Within RPA@r²SCAN, NbCo2Al [P4/mmm] is found to have a ΔH_f of -0.3 eV/atom.

Within DFT-PBEsol, orthorhombic Mn3PtPdNi7 [Pmmm, #47] (pressure: 3 GPa) is found to have a lattice parameter a of 3.630 Å, a lattice constant b of 3.646 Å, a cell parameter along the c axis of 10.43 Å, a theoretical density of 10.55 g/cm^3, a nearest-neighbor distance averaged over all atoms of 2.477 Å and a d_min(Pd–first shell) of 2.573 Å.

Within OFR2, MoRu4Co3 [Cmm2] is found to have a magnetic moment per atom of 0.3 μB per atom.

tetragonal Cu3AsTe4 [I-42m, #121] ([110]–[001] shear strain: +3%) was studied in DFT-HSE06, where its computed band gap equals 0.0 eV.